Within DFT (r2SCAN), amorphous 65.6ZnO-25.1SnO$_2$-9.3In$_2$O$_3$ (mol%) (remark: a learned potential made the glass) is found to have a static dielectric constant of 15.1.

Within DFT (r2SCAN), amorphous 49.4ZrO$_2$-23.5La$_2$O$_3$-18.5BaO-8.6GeO$_2$ (mol%) (remark: a learned potential made the glass) is found to have a static dielectric constant of 19.4.